optB88-vdW run on HfZr2S2Te2Se2 in Cm, no. 8 (remark: doubtful: it includes the strain energy of another functional's geometry) finished: formation energy referenced to the Cm phases of HfZr2S2Se4 and HfZr2S2Te4 = -2.403 meV/atom
HSE06+D3(BJ) run on HfZr2S2TeSe3 in Cm (remark: doubtful: it includes the strain energy of another functional's geometry) finished: formation energy referenced to the Cm phases of HfZr2S2Se4 and HfZr2S2Te4 = 5.004 meV/atom